Simulation summary

Formula	Space group	Method	Remark	Mixing enthalpy with respect to P-43m Cu4OS and P-43m Cu4OSe [meV per atom]
Cu8O2SeS	F-43m, No. 216	r2SCAN+D4	doubtful: the cell and its end members may not have kept one structure	8.511